intermetallic CaCdRuZn3 in R3m by HSE06 (remark: doubtful: the cell and its end members may not have kept one structure) → energy of mixing ΔE_mix (reference states: Ca2RuZn3 and Cd2RuZn3, both in space group R-3m) -78.44 meV per atom